Relaxed structures from a DFT study of Zn on Ga's site next to a vacancy of Ga in GaAs (F-43m)

They can include metastable forms and reference structures, such as a clean host or a free molecule. Learned potentials proposed many of the starting structures, and made any amorphous part.

A periodic cell (As108Ga106Zn, net moment 2 μB), relaxed in HSE06:
215
Lattice="0 0 -17.0037 17.0042 0 0 0 -17.0043 0" pbc="T T T"
Ga 2.826 -14.178 -16.998
Ga 8.494 -14.18 -16.997
Ga 14.16 -14.174 -17.002
Ga 5.657 -5.665 -16.99
Ga 11.332 -5.667 -17
Ga 2.813 -2.853 -16.992
Ga 14.169 -2.838 -17
Ga 5.653 -0.02 -16.975
Ga 11.322 -0.01 -16.995
Ga 8.433 -2.845 -16.936
As 1.404 -15.596 -15.568
As 7.073 -15.597 -15.576
As 12.743 -15.594 -15.583
As 4.248 -12.761 -15.589
As 9.915 -12.761 -15.584
As 15.576 -12.751 -15.588
As 1.413 -9.938 -15.598
As 7.087 -9.928 -15.591
As 12.744 -9.918 -15.586
As 4.256 -7.106 -15.593
As 9.91 -7.078 -15.582
As 15.579 -7.092 -15.594
As 1.411 -4.272 -15.568
As 12.753 -4.252 -15.58
As 4.208 -1.431 -15.554
As 9.896 -1.427 -15.574
As 15.589 -1.411 -15.587
As 6.975 -4.246 -15.478
Ga 5.659 -14.176 -14.163
Ga 11.321 -14.184 -14.163
Ga 16.992 -14.166 -14.169
Ga 2.828 -11.35 -14.172
Ga 8.504 -11.342 -14.166
Ga 14.151 -11.342 -14.166
Ga 5.669 -8.521 -14.172
Ga 11.334 -8.496 -14.164
Ga 16.968 -8.548 -14.197
Ga 2.813 -5.74 -14.173
Ga 8.487 -5.666 -14.16
Ga 14.178 -5.671 -14.166
Ga 0.003 -2.829 -14.159
Ga 11.325 -2.84 -14.166
Ga 8.472 -0.021 -14.157
Ga 14.166 -0.004 -14.167
Ga 2.811 -0.021 -14.12
Ga 5.511 -2.821 -14.014
As 15.588 -15.589 -12.758
As 1.411 -12.757 -12.751
As 7.085 -12.76 -12.751
As 4.257 -9.944 -12.761
As 1.411 -7.165 -12.792
As 7.087 -7.104 -12.758
As 15.601 -4.244 -12.753
As 12.743 -1.423 -12.761
As 4.242 -15.588 -12.742
As 9.901 -15.606 -12.746
As 12.744 -12.765 -12.749
As 9.921 -9.92 -12.749
As 15.573 -9.93 -12.746
As 12.757 -7.076 -12.749
As 9.909 -4.254 -12.746
As 1.423 -1.471 -12.685
As 7.051 -1.429 -12.711
As 4.021 -4.365 -12.528
Ga 0.222 -5.53 -11.419
Ga 2.822 -14.175 -11.325
Ga 8.5 -14.175 -11.332
Ga 14.169 -14.179 -11.33
Ga 5.67 -11.35 -11.33
Ga 11.36 -11.316 -11.332
Ga 17.002 -11.341 -11.331
Ga 2.84 -8.539 -11.345
Ga 8.503 -8.509 -11.326
Ga 14.238 -8.429 -11.334
Ga 5.668 -5.735 -11.315
Ga 11.335 -5.664 -11.33
Ga 8.488 -2.853 -11.317
Ga 14.163 -2.832 -11.342
Ga -0.001 -0.009 -11.33
Ga 5.626 -0.015 -11.309
Ga 11.331 -0.011 -11.333
As 2.22 -3.913 -10.745
As 15.709 -6.956 -9.963
As 15.569 -1.409 -9.958
As 1.408 -15.59 -9.91
As 7.072 -15.589 -9.905
As 12.738 -15.585 -9.918
As 4.246 -12.757 -9.915
As 15.584 -12.756 -9.916
As 9.928 -12.745 -9.919
As 1.412 -9.922 -9.916
As 7.091 -9.935 -9.916
As 12.793 -9.875 -9.928
As 4.282 -7.159 -9.918
As 9.918 -7.086 -9.916
As 7.062 -4.268 -9.913
As 12.753 -4.249 -9.919
As 4.187 -1.46 -9.936
As 9.911 -1.424 -9.915
Ga 2.909 -5.524 -8.725
Ga 8.505 -16.999 -8.499
Ga 5.668 -14.163 -8.491
Ga 11.339 -14.162 -8.498
Ga 16.997 -14.176 -8.495
Ga 2.829 -11.34 -8.5
Ga 8.51 -11.342 -8.495
Ga 14.183 -11.315 -8.507
Ga 5.689 -8.542 -8.47
Ga 11.342 -8.502 -8.502
Ga 0.022 -8.445 -8.526
Ga 8.498 -5.67 -8.502
Ga 14.191 -5.661 -8.515
Ga 5.654 -2.81 -8.514
Ga 11.336 -2.835 -8.497
Ga 2.835 -0.008 -8.506
Ga 14.164 -0.005 -8.522
Zn 16.771 -2.592 -8.269
As 1.458 -6.955 -7.208
As 4.257 -15.586 -7.087
As 9.921 -15.582 -7.079
As 15.585 -15.603 -7.086
As 1.412 -12.755 -7.083
As 7.085 -12.748 -7.074
As 12.764 -12.741 -7.089
As 4.242 -9.928 -7.074
As 9.923 -9.919 -7.084
As 15.608 -9.883 -7.107
As 7.088 -7.09 -7.08
As 12.763 -7.083 -7.101
As 9.915 -4.254 -7.084
As 15.57 -4.276 -7.07
As 4.251 -4.233 -7.107
As 1.458 -1.407 -7.072
As 7.087 -1.407 -7.087
As 12.755 -1.42 -7.082
Ga 2.827 -14.178 -5.668
Ga 8.499 -14.173 -5.659
Ga 14.176 -14.173 -5.675
Ga 0.003 -11.315 -5.681
Ga 5.662 -11.339 -5.652
Ga 11.34 -11.337 -5.668
Ga 8.506 -8.504 -5.661
Ga 14.177 -8.495 -5.676
Ga 2.828 -8.428 -5.737
Ga 0.011 -5.66 -5.69
Ga 5.659 -5.666 -5.683
Ga 11.342 -5.67 -5.674
Ga 14.157 -2.855 -5.656
Ga 2.839 -2.83 -5.664
Ga 8.497 -2.837 -5.668
Ga 0.019 -0.006 -5.665
Ga 5.664 -0.002 -5.665
Ga 11.337 -0.004 -5.665
As 12.752 -15.584 -4.251
As 15.59 -12.742 -4.263
As 1.425 -9.876 -4.292
As 12.756 -9.914 -4.257
As 4.245 -7.073 -4.26
As 9.921 -7.082 -4.25
As 15.601 -7.083 -4.263
As 7.075 -4.251 -4.254
As 1.415 -4.248 -4.254
As 15.582 -1.42 -4.255
As 1.415 -15.585 -4.239
As 7.08 -15.592 -4.241
As 4.246 -12.764 -4.245
As 9.919 -12.752 -4.248
As 7.083 -9.916 -4.244
As 12.727 -4.251 -4.227
As 4.258 -1.422 -4.243
As 9.91 -1.418 -4.244
Ga 2.825 -11.318 -2.858
Ga 5.658 -14.183 -2.82
Ga 11.332 -14.174 -2.831
Ga 16.998 -14.163 -2.837
Ga 8.499 -11.339 -2.83
Ga 14.167 -11.337 -2.84
Ga 5.66 -8.494 -2.835
Ga 11.336 -8.503 -2.837
Ga 17.002 -8.503 -2.842
Ga 2.827 -5.664 -2.836
Ga 8.495 -5.667 -2.833
Ga 14.175 -5.67 -2.842
Ga 5.663 -2.839 -2.824
Ga 11.304 -2.837 -2.803
Ga 16.998 -2.835 -2.836
Ga 2.831 -0.011 -2.83
Ga 8.493 -0.009 -2.82
Ga 14.167 -0.005 -2.835
As 4.242 -15.605 -1.4
As 9.913 -15.592 -1.412
As 15.581 -15.584 -1.419
As 7.081 -12.761 -1.414
As 12.749 -12.753 -1.418
As 1.417 -12.749 -1.427
As 4.247 -9.92 -1.423
As 9.916 -9.919 -1.417
As 15.584 -9.92 -1.424
As 1.413 -7.087 -1.42
As 7.078 -7.077 -1.411
As 12.749 -7.082 -1.422
As 4.243 -4.254 -1.409
As 15.585 -4.254 -1.416
As 9.872 -4.249 -1.374
As 1.411 -1.424 -1.411
As 7.07 -1.427 -1.396
As 12.746 -1.419 -1.409
Ga 17.002 -17.001 -0.001
Ga 5.663 -11.342 -0.003
Ga 11.33 -11.34 0.001
Ga 16.995 -11.346 -0.011
Ga 2.823 -8.511 -0.005
Ga 8.5 -8.501 0
Ga 14.16 -8.506 -0.008
Ga 17.002 -5.672 0

A periodic cell (As108Ga106Zn, net moment 2 μB), relaxed in HSE06:
215
Lattice="0 0 -17.0037 17.0042 0 0 0 -17.0043 0" pbc="T T T"
Ga 2.833 -14.179 -16.993
Ga -0.001 -11.341 -16.996
Ga 11.335 -11.34 -17.001
Ga 2.828 -8.497 -16.989
Ga 8.497 -8.505 -16.998
Ga 14.168 -8.509 -16.998
Ga 5.658 -5.669 -16.995
Ga 11.329 -5.672 -16.999
Ga 8.488 -2.836 -16.988
Ga 14.176 -2.841 -16.992
Ga 0 -0.007 -17.001
As 1.415 -15.604 -15.57
As 7.086 -15.585 -15.587
As 12.754 -15.592 -15.584
As 4.246 -12.751 -15.585
As 9.918 -12.755 -15.583
As 15.586 -12.758 -15.583
As 1.412 -9.917 -15.577
As 7.079 -9.919 -15.58
As 12.749 -9.923 -15.58
As 4.244 -7.072 -15.561
As 9.912 -7.087 -15.579
As 15.583 -7.089 -15.581
As 1.411 -4.254 -15.586
As 7.061 -4.254 -15.562
As 12.745 -4.254 -15.587
As 4.252 -1.414 -15.605
As 9.918 -1.419 -15.591
As 15.601 -1.421 -15.569
Ga 8.513 -16.997 -14.178
Ga -0.001 -14.172 -14.166
Ga 5.673 -14.16 -14.175
Ga 11.339 -14.171 -14.167
Ga 2.83 -11.335 -14.165
Ga 8.501 -11.336 -14.165
Ga 14.171 -11.338 -14.163
Ga 5.66 -8.505 -14.161
Ga 11.334 -8.504 -14.161
Ga 17.002 -8.493 -14.153
Ga 8.496 -5.67 -14.16
Ga 14.164 -5.671 -14.17
Ga 5.662 -2.792 -14.162
Ga 11.329 -2.837 -14.173
Ga 2.869 -0.003 -14.168
Ga 14.169 -0.007 -14.165
Ga 2.793 -5.675 -14.147
Ga 17 -2.863 -14.146
As 4.253 -15.572 -12.755
As 9.918 -15.586 -12.75
As 15.604 -15.605 -12.756
As 7.105 -1.414 -12.754
As 12.738 -1.419 -12.76
As 1.413 -12.753 -12.749
As 7.083 -12.751 -12.748
As 12.758 -12.761 -12.747
As 4.244 -9.92 -12.746
As 9.912 -9.918 -12.745
As 15.586 -9.918 -12.745
As 1.395 -7.065 -12.711
As 7.063 -7.073 -12.746
As 12.754 -7.087 -12.747
As 9.918 -4.256 -12.749
As 15.575 -4.261 -12.742
As 4.217 -4.21 -12.716
As 1.477 -1.456 -12.721
Ga 5.67 -0.001 -11.373
Ga 2.828 -14.166 -11.329
Ga 8.493 -14.179 -11.336
Ga 14.179 -14.186 -11.332
Ga -0.001 -11.335 -11.327
Ga 5.663 -11.335 -11.331
Ga 11.335 -11.341 -11.331
Ga 2.829 -8.499 -11.333
Ga 8.489 -8.499 -11.328
Ga 14.184 -8.489 -11.325
Ga 5.65 -5.676 -11.297
Ga 11.338 -5.672 -11.328
Ga 0.066 -5.552 -11.252
Ga 8.509 -2.843 -11.327
Ga 14.153 -2.835 -11.349
Ga 0.003 -0.019 -11.315
Ga 11.334 -0.003 -11.335
As 2.677 -3.029 -11.162
As 4.227 -1.449 -9.97
As 15.586 -1.443 -9.957
As 1.415 -15.589 -9.917
As 7.07 -15.603 -9.916
As 12.75 -15.592 -9.918
As 4.247 -12.753 -9.915
As 9.912 -12.761 -9.917
As 15.586 -12.758 -9.916
As 1.411 -9.914 -9.913
As 7.077 -9.919 -9.914
As 12.754 -9.919 -9.916
As 4.219 -7.074 -9.903
As 9.916 -7.091 -9.915
As 15.605 -7.06 -9.914
As 7.086 -4.255 -9.912
As 12.754 -4.258 -9.915
As 9.921 -1.422 -9.914
Ga 2.771 -5.568 -8.567
Ga 5.665 -14.172 -8.5
Ga 11.335 -14.175 -8.501
Ga 16.998 -14.177 -8.494
Ga 2.826 -11.334 -8.5
Ga 8.495 -11.342 -8.5
Ga 14.168 -11.34 -8.499
Ga 5.656 -8.497 -8.498
Ga 11.326 -8.518 -8.496
Ga 16.996 -8.491 -8.494
Ga 8.504 -5.677 -8.493
Ga 14.154 -5.695 -8.49
Ga 5.652 -2.862 -8.495
Ga 11.342 -2.842 -8.498
Ga 2.814 -0.015 -8.502
Ga 8.502 -0.007 -8.501
Ga 14.181 -0.02 -8.53
Zn 16.801 -2.682 -8.304
As 4.256 -15.604 -7.1
As 9.919 -15.595 -7.084
As 15.592 -15.612 -7.09
As 1.415 -12.758 -7.084
As 7.081 -12.758 -7.082
As 12.754 -12.763 -7.083
As 4.243 -9.918 -7.083
As 9.91 -9.932 -7.08
As 15.585 -9.923 -7.082
As 1.413 -7.059 -7.105
As 7.08 -7.089 -7.081
As 12.734 -7.105 -7.077
As 4.243 -4.257 -7.073
As 9.918 -4.256 -7.081
As 15.573 -4.319 -7.072
As 1.455 -1.447 -7.09
As 7.07 -1.419 -7.096
As 12.769 -1.431 -7.088
Ga 2.831 -14.184 -5.675
Ga 8.502 -14.177 -5.667
Ga 14.176 -14.188 -5.673
Ga 5.662 -11.338 -5.667
Ga 11.336 -11.346 -5.665
Ga 17.002 -11.34 -5.664
Ga 2.823 -8.488 -5.682
Ga 8.497 -8.51 -5.664
Ga 14.166 -8.511 -5.662
Ga 5.669 -5.671 -5.662
Ga 11.33 -5.678 -5.66
Ga 16.994 -5.692 -5.653
Ga 14.174 -2.874 -5.671
Ga 8.494 -2.841 -5.671
Ga 0.029 -0.023 -5.682
Ga 5.665 -0.006 -5.664
Ga 11.346 -0.014 -5.675
Ga 2.848 -2.834 -5.65
As 7.083 -15.592 -4.25
As 12.755 -15.596 -4.252
As 4.245 -12.759 -4.254
As 15.586 -12.763 -4.251
As 1.415 -9.919 -4.252
As 4.245 -7.087 -4.252
As 1.413 -4.258 -4.252
As 9.918 -1.423 -4.256
As 15.591 -1.431 -4.267
As 1.416 -15.594 -4.25
As 9.917 -12.76 -4.248
As 7.078 -9.923 -4.246
As 12.749 -9.929 -4.246
As 9.91 -7.092 -4.243
As 15.582 -7.104 -4.233
As 7.086 -4.254 -4.243
As 12.741 -4.26 -4.238
As 4.259 -1.419 -4.235
Ga 0 -14.177 -2.832
Ga 5.666 -14.171 -2.835
Ga 11.338 -14.178 -2.835
Ga 2.829 -11.339 -2.832
Ga 8.5 -11.34 -2.832
Ga 14.169 -11.346 -2.832
Ga 5.66 -8.503 -2.831
Ga 11.333 -8.509 -2.829
Ga 17 -8.517 -2.823
Ga 2.827 -5.671 -2.835
Ga 8.497 -5.672 -2.825
Ga 14.165 -5.678 -2.827
Ga 5.672 -2.838 -2.825
Ga 11.328 -2.84 -2.823
Ga 17.002 -2.841 -2.838
Ga 2.835 -0.003 -2.83
Ga 8.506 -0.005 -2.837
Ga 14.179 -0.014 -2.843
As 4.249 -15.586 -1.415
As 9.92 -15.592 -1.417
As 15.587 -15.596 -1.416
As 1.416 -12.761 -1.41
As 7.082 -12.754 -1.415
As 12.751 -12.76 -1.414
As 4.244 -9.916 -1.409
As 9.914 -9.923 -1.412
As 15.583 -9.932 -1.409
As 1.414 -7.09 -1.413
As 7.076 -7.087 -1.408
As 12.746 -7.092 -1.408
As 4.248 -4.256 -1.415
As 9.905 -4.254 -1.403
As 15.585 -4.255 -1.415
As 1.413 -1.421 -1.418
As 7.089 -1.419 -1.415
As 12.761 -1.423 -1.415
Ga 5.676 -16.997 -0.01
Ga 8.505 -14.17 -0.002
Ga 14.171 -14.177 0.001
Ga 5.664 -11.335 0.001
Ga 16.997 -5.676 0
Ga 2.827 -2.842 -0.005
Ga 11.341 -0.005 -0.003

A periodic cell (As108Ga106Zn, charge -2), relaxed in HSE06:
215
Lattice="0 0 -17.0037 17.0042 0 0 0 -17.0043 0" pbc="T T T"
Ga 17.001 -16.995 -17.002
Ga 8.493 -14.18 -16.992
Ga 5.664 -11.333 -17.001
Ga 2.826 -8.494 -16.998
Ga 8.499 -8.49 -17
Ga 0.008 -5.657 -16.99
Ga 11.332 -5.657 -16.995
Ga 5.651 -5.65 -16.97
Ga 2.817 -2.851 -16.973
Ga 14.176 -2.826 -17
Ga 5.647 -0.029 -16.961
Ga 11.325 -0.009 -16.997
Ga 8.424 -2.841 -16.925
As 1.408 -15.567 -15.595
As 7.073 -15.596 -15.574
As 12.744 -15.591 -15.587
As 4.255 -12.762 -15.593
As 9.914 -12.755 -15.584
As 15.573 -12.743 -15.599
As 1.416 -9.949 -15.613
As 7.086 -9.914 -15.586
As 12.741 -9.909 -15.589
As 4.24 -7.079 -15.567
As 9.902 -7.064 -15.577
As 15.582 -7.09 -15.594
As 12.76 -4.249 -15.582
As 9.897 -1.423 -15.57
As 15.591 -1.414 -15.592
As 1.395 -4.248 -15.549
As 6.949 -4.219 -15.45
As 4.184 -1.408 -15.534
Ga 14.18 -17.001 -14.174
Ga 11.319 -14.187 -14.165
Ga 16.989 -14.162 -14.182
Ga 2.831 -11.355 -14.177
Ga 8.502 -11.333 -14.164
Ga 14.146 -11.344 -14.173
Ga 16.972 -8.566 -14.208
Ga 5.663 -8.505 -14.163
Ga 11.334 -8.482 -14.164
Ga 8.47 -5.651 -14.153
Ga 14.205 -5.645 -14.154
Ga 11.333 -2.835 -14.165
Ga 5.648 -14.189 -14.148
Ga 2.786 -5.71 -14.128
Ga 0.055 -2.726 -14.108
Ga 2.72 -0.018 -14.101
Ga 8.458 -0.032 -14.146
Ga 5.448 -2.803 -13.951
As 15.599 -15.586 -12.761
As 1.417 -12.762 -12.755
As 7.093 -12.762 -12.756
As 12.74 -12.764 -12.753
As 4.261 -9.949 -12.762
As 9.919 -9.907 -12.751
As 15.568 -9.94 -12.754
As 1.389 -7.197 -12.801
As 12.766 -7.068 -12.756
As 15.646 -4.245 -12.76
As 12.76 -1.426 -12.762
As 4.246 -15.609 -12.745
As 9.902 -15.61 -12.748
As 7.065 -7.079 -12.741
As 9.91 -4.247 -12.745
As 7.028 -1.408 -12.684
As 1.568 -1.545 -12.626
As 3.919 -4.334 -12.429
Ga 0.221 -5.587 -11.376
Ga 14.202 -2.843 -11.353
Ga 0.078 -0.048 -11.432
Ga 2.835 -14.194 -11.334
Ga 8.517 -14.164 -11.326
Ga 14.179 -14.182 -11.347
Ga 5.677 -11.354 -11.332
Ga 0.003 -11.347 -11.339
Ga 11.36 -11.31 -11.335
Ga 2.846 -8.536 -11.347
Ga 8.497 -8.494 -11.327
Ga 14.229 -8.442 -11.337
Ga 5.624 -5.706 -11.292
Ga 11.342 -5.659 -11.334
Ga 8.471 -2.851 -11.319
Ga 11.339 -0.018 -11.338
Ga 5.609 -0.008 -11.215
As 2.035 -4.067 -10.548
As 4.131 -1.526 -10.064
As 15.684 -6.995 -9.961
As 15.609 -1.394 -9.999
As 1.428 -15.617 -9.927
As 7.102 -15.558 -9.905
As 12.752 -15.589 -9.926
As 4.255 -12.761 -9.917
As 15.592 -12.763 -9.92
As 9.949 -12.74 -9.921
As 1.417 -9.929 -9.918
As 7.11 -9.945 -9.917
As 12.791 -9.88 -9.928
As 4.295 -7.19 -9.894
As 9.919 -7.076 -9.917
As 7.043 -4.245 -9.899
As 12.765 -4.244 -9.926
As 9.91 -1.422 -9.918
Ga 2.865 -5.584 -8.723
Ga 5.608 -2.718 -8.555
Ga 2.939 -0.038 -8.571
Ga 14.197 -0.017 -8.551
Ga 8.505 -16.992 -8.495
Ga 0.022 -14.198 -8.522
Ga 5.686 -14.157 -8.482
Ga 11.352 -14.168 -8.504
Ga 2.838 -11.345 -8.503
Ga 8.528 -11.344 -8.495
Ga 14.189 -11.324 -8.513
Ga 5.704 -8.559 -8.473
Ga 0.02 -8.461 -8.522
Ga 11.346 -8.494 -8.506
Ga 8.486 -5.654 -8.511
Ga 14.201 -5.659 -8.519
Ga 11.343 -2.833 -8.506
Zn 16.858 -2.603 -8.353
As 1.458 -6.996 -7.181
As 4.265 -15.577 -7.089
As 9.934 -15.581 -7.081
As 15.602 -15.607 -7.099
As 1.419 -12.762 -7.088
As 7.101 -12.737 -7.068
As 12.771 -12.745 -7.091
As 4.252 -9.936 -7.068
As 9.932 -9.911 -7.082
As 15.606 -9.896 -7.103
As 7.09 -7.087 -7.081
As 12.768 -7.076 -7.1
As 15.612 -4.263 -7.109
As 4.255 -4.24 -7.149
As 9.918 -4.248 -7.088
As 1.501 -1.393 -7.109
As 7.094 -1.409 -7.085
As 12.773 -1.418 -7.098
Ga 5.676 -16.998 -5.673
Ga 2.847 -14.176 -5.672
Ga 8.509 -14.173 -5.659
Ga 14.191 -14.18 -5.686
Ga 0.012 -11.324 -5.685
Ga 11.348 -11.335 -5.671
Ga 8.509 -8.493 -5.663
Ga 14.181 -8.493 -5.678
Ga 2.834 -8.442 -5.725
Ga 0.017 -5.659 -5.698
Ga 11.345 -5.662 -5.677
Ga 5.65 -5.641 -5.705
Ga 14.186 -2.856 -5.683
Ga 2.853 -2.842 -5.699
Ga 8.501 -2.824 -5.671
Ga 0.051 -0.019 -5.696
Ga 11.353 -0.006 -5.674
Ga 5.672 -11.337 -5.644
As 1.426 -15.59 -4.25
As 12.762 -15.584 -4.257
As 15.595 -12.746 -4.267
As 1.428 -9.882 -4.286
As 12.76 -9.911 -4.257
As 4.254 -7.065 -4.266
As 15.603 -7.077 -4.265
As 1.425 -4.244 -4.264
As 7.08 -4.247 -4.259
As 4.262 -1.425 -4.257
As 15.601 -1.418 -4.271
As 7.088 -15.588 -4.238
As 4.254 -12.757 -4.235
As 9.925 -12.748 -4.248
As 7.088 -9.905 -4.238
As 9.923 -7.073 -4.247
As 12.742 -4.243 -4.24
As 9.921 -1.414 -4.247
Ga 2.833 -11.31 -2.853
Ga 0.003 -14.171 -2.849
Ga 5.665 -14.183 -2.816
Ga 11.339 -14.173 -2.835
Ga 8.502 -11.334 -2.828
Ga 14.174 -11.336 -2.844
Ga 0.004 -8.496 -2.843
Ga 5.662 -8.479 -2.831
Ga 11.338 -8.497 -2.836
Ga 2.832 -5.659 -2.84
Ga 8.493 -5.656 -2.83
Ga 14.179 -5.663 -2.843
Ga 0.005 -2.833 -2.84
Ga 5.665 -2.834 -2.83
Ga 11.313 -2.832 -2.809
Ga 2.838 -0.018 -2.836
Ga 8.499 -0.007 -2.82
Ga 14.178 -0.007 -2.848
As 4.248 -15.608 -1.401
As 9.917 -15.587 -1.412
As 15.585 -15.584 -1.429
As 7.084 -12.754 -1.41
As 1.421 -12.747 -1.443
As 12.752 -12.749 -1.421
As 4.25 -9.905 -1.416
As 9.917 -9.911 -1.415
As 15.585 -9.914 -1.428
As 1.415 -7.078 -1.418
As 7.075 -7.063 -1.399
As 12.749 -7.075 -1.421
As 4.244 -4.246 -1.408
As 9.874 -4.24 -1.372
As 15.589 -4.249 -1.417
As 1.416 -1.423 -1.408
As 7.071 -1.423 -1.395
As 12.751 -1.416 -1.417
Ga 2.826 -14.169 -0.008
Ga 14.164 -14.176 -0.004
Ga 11.332 -11.335 0.001
Ga 16.998 -11.349 -0.025
Ga 14.165 -8.496 -0.007
